Simulation summary

Formula  Case  Theory  Remark  Result
the first intermediate in the aqueous cleavage of the Si-O bond of SiF3-OSO2OH (a cluster model of SiO2 in sulfuric acid) by water (helped by H3PO4)  3 further explicit waters, etchant at 1 mol/L, associative path; at this point: adduct  B3LYP-D4/C-PCM  -  length of the Si–O bond to the leaving group 1.669 Å
amorphous Ga-Zn oxide (Ga:Zn = 2:1)  Ga atom (neighbours O at 1.86, 1.87, 1.87 and 1.89 Å; H at 1.95 Å; nearest metal Ga at 2.72 Å; 1.95 Å from the defect) at an O vacancy holding two H (charge +1; as two H on metals; the missing O was bonded to 2 Ga and 2 Zn; nearest metals Ga at 2.2 Å, Zn at 2.4 Å, Ga at 2.4 Å, Zn at 2.6 Å and Ga at 3.6 Å)  r²SCAN  a learned potential made the glass; this form is never the stable one in HSE06  integrated s spin density within the atom's PAW sphere -0.008 electrons; p component of the local spin magnetization in the PAW sphere -0.005 electrons; d component of the site-projected spin magnetisation (PAW sphere) 0.014 electrons
amorphous Si3N4 with 4.3 NH2 and 4.3 NH per nm²  tetrakis(dimethylamido)hafnium adsorbed on a full inhibitor layer of butanoic acid (bound by nPrCOOH + NH2* → C4H7O2* + NH3; 4.3 per nm²), less one molecule per cell,, 1.16 nm² cell, gas at 10 Pa  transition-state theory on optB88-vdW//r2SCAN+rVV10  not checked against measurements; one patch of a glass that a learned potential made; the slab has a lower form; with estimated vibrations  log10 θ_mol,eq (fractional, non-reactive) at 250 °C -6.7
a-InGaZnO₄ at a low density of 5.24 g/cm³  O atom (bonded to 1 In and 2 Ga; 3.45 Å from the defect) at an O vacancy (charge 0; the missing O was bonded to 1 In and 2 Zn; nearest metals Zn at 1.6 Å, In at 1.8 Å, Zn at 2.1 Å, Zn at 3.8 Å and In at 4.0 Å)  r²SCAN  not checked against measurements; a learned potential made the glass; with the core hole its sign may differ  O 1s BE shift (initial state only) vs. mean O BE of the defect-free film -0.23 eV; O 1s binding energy shift without final-state effects, relative to the same atom in the absence of the defect -0.14 eV
a-SiO₂ with a surface OH coverage of 4.1 per nm²  reaction [CHO2]* + Ru(tmm)(CO)3 → [CHO2]Ru(tmm)(CO)2* + CO (Ru(tmm)(CO)3 = tricarbonyl(trimethylenemethane)ruthenium) at a full inhibitor layer of HCOOH (bound by HCOOH + OH* → CHO2* + H2O; 4.1 per nm²), lateral cell area: 1.45 nm²  r2SCAN+rVV10  not checked against measurements; an unconfirmed saddle; one patch of a glass that a learned potential made; the slab has a lower form  ETS − E(separated reactants) 1.41 eV; activation energy from the adsorbed state 1.95 eV
bare, unpassivated (101) surface of the anatase polymorph of TiO₂  Hf atom (in C6H18HfN3; bonded to 3 N, and to 3 O of the surface) of the adsorbed product of the step Hf(NMe2)4 → Hf(NMe2)3* + NMe2*, adsorbed at an areal density of 0.86/nm²  HSE06 ΔSCF on r2SCAN+rVV10 geometries  not checked against measurements; the product may have lower forms; less sure for a transition metal in a compound  Hf 4f7/2 chemical shift ΔEB relative to Hf with 4 N nearest neighbours in Hf(NMe2)4 vapour 1.59 eV
the aqueous cleavage of the Si-Si bond of SiH2(OH)-SiH2PH2 (a cluster model of phosphorus-doped silicon) by F⁻  3 further explicit waters, etchant at 1 mol/L, associative path  ωB97M-V/C-PCM//B3LYP-D4  this method missed its lab check; the change with temperature is unreliable  log10 of the pseudo-first-order Eyring rate constant per bond in s⁻¹ at 80 °C and 1 mol/L etchant 4.6
chlorine-passivated Si₀.₅Ge₀.₅(100)-2×1 surface with a single Cl bonded to every dimer atom  etch step (*Ge)(*Si)(*SiCl)GeCl + Cl2(g) → (*Si)(*SiCl)GeCl2 + *GeCl (Cl2 breaking the Ge-Ge back bond), at the Ge that starts bonded to Cl at 2.16, Si at 2.40, Si at 2.47 and Ge at 2.44 Å, whose 2.44 Å bond breaks, 1.22 nm² cell  r2SCAN+rVV10  this method missed its lab check on barriers; a lower path may exist; one random arrangement of the alloy  activation barrier relative to the adsorbed reactants 1.18 eV; relative TS energy (separated reactants = 0) 0.98 eV; backward barrier 2.35 eV; overall reaction barrier, taken as the greatest climb from any state to one after it 1.18 eV